Sc2Se2S [Fddd] was studied in r2SCAN+rVV10, where its shear modulus equals 39 GPa and its Young's modulus equals 95 GPa. gadolinium nickelate (GdNiO3) [Pnma] was studied in r²SCAN, where its shear modulus equals 84 GPa and its Young's modulus equals 220 GPa. Within r²SCAN, Co2Ni5 [C2/c] is found to have a shear modulus of 90 GPa and a Young's modulus of 238 GPa. Zn3Al2Sn3N8 [Pc] was studied in r2SCAN+rVV10, where its shear modulus equals 81 GPa and its Young's modulus equals 209 GPa. Hf2N2S [P-3m1] was studied in r2SCAN+rVV10, where its shear modulus equals 91 GPa and its Young's modulus equals 233 GPa. Hf4N5 [I4/m] was studied in r²SCAN, where its shear modulus equals 149 GPa and its Young's modulus equals 368 GPa. Pd2Ag5Au5 [C2/m] was studied in r²SCAN, where its shear modulus equals 34 GPa and its Young's modulus equals 94 GPa. Within r²SCAN, Ta4Ga2C [Pbam] is found to have a shear modulus of 119 GPa and a Young's modulus of 299 GPa. Cs2Ga2Te5 [C2/c] was studied in GGA-PBEsol, where its shear modulus equals 6 GPa and its Young's modulus equals 15 GPa. Within r²SCAN, MgZr12Al3 [Im-3m] is found to have a shear modulus of 56 GPa and a Young's modulus of 140 GPa. Y6Ni23 [R3m] was studied in r²SCAN, where its shear modulus equals 62 GPa and its Young's modulus equals 163 GPa. Within r2SCAN+rVV10, AgMg3Pd(PO4)3 [C2/c] is found to have a shear modulus of 61 GPa and a Young's modulus of 158 GPa.